DFT results

the first transition state in the aqueous cleavage of the Ge-N bond of Ge(OH)3-NHGeH3 (a cluster model of germanium oxynitride) by H2O2 (keeping its O-O bond) (3 further explicit waters, etchant at 1 mol/L, associative path; at this point: Ge-O forms and 2 H transfers) was studied in ωB97M-V/SMD//B3LYP-D4, where its Wiberg index of the scissile Ge–N bond to the leaving group equals 0.59, its IAO partial charge of the central Ge equals 1.71 e, its intrinsic atomic orbital (IAO) charge of the departing nitrogen equals -0.85 e and its WBI of the forming Ge–O bond equals 0.12.